Simulation summary

Within DFT-r2SCAN, BaRh [Pnma] is found to have a density of 6.62 g/cm³, an energy above competing phases of 5 meV/atom, a cohesive energy of 3.95 eV/atom and a states at Fermi level of 0.44 per eV per atom.

Li2PtBi [F-43m] was studied in r2SCAN+rVV10, where its density equals 10.23 g/cm³, its energy above competing phases equals 1 meV/atom, its cohesive energy equals 3.52 eV/atom and its states at Fermi level equals 0.30 per eV per atom.

Within r2SCAN+rVV10, CdThTeO6 [P312] is found to have a density-of-states mass of the electrons of 0.59 mₑ, an electron mass in the lightest direction of 0.60 mₑ, an electron mass in the heaviest direction of 0.64 mₑ, an electrons' distance to the next band at their edge of 2.18 eV, a density-of-states mass of the holes of 10.30 mₑ and a hole mass in the lightest direction of 4.55 mₑ.

the Ga3InSb4/AlGa2InSb4 heterostructure with a cation-first interface and +0% strain in AlGa2InSb4 was studied in HSE06 with PBE spin-orbit shift and PBE potential alignment (remark: positive if it keeps its carrier in the second material), where its valence band offset equals -0.106 eV and its conduction band offset equals -0.232 eV.

ThNi2Ge2 [I4/mmm] was studied in r2SCAN+rVV10, where its net magnetic moment equals 0.00 μB/atom.

WReSiB [I41/amd] was studied in DFT-r2SCAN, where its volume equals 11.8 Å³/atom.

ScInF6 (01-12) [R-3] (against: InP) was studied in band alignment (HSE06, as a correction to r2SCAN), where its barrier for electrons from InP by HSE06 equals 0.31 eV, its barrier for holes from InP by HSE06 equals 6.71 eV and its limiting barrier from InP by HSE06 equals 0.31 eV.

Ca2AuN (010) [Cmcm] was studied in DFT-PBE, where its surface energy equals 0.52 J/m2.

Within DFT-PBE, Ba2Mo3ReP4 (001) [P4_2/mcm] (alt. termination) is found to have a surface energy of 0.98 J/m2.

Within DFT-r2SCAN, Ni2GaAlSi [P3m1] is found to have a formation energy of -0.50 eV/atom.

Within DFT-r2SCAN, Mg10Pd9Au2 (112) [I4mm] is found to have a surface energy of 1.19 J/m2.

HfO2: polar orthorhombic HfO2 with 1 Al and 3 H added, and 1 Hf removed, structure fab42d was studied in PBEsol, where its energy from the start equals 0.56 eV.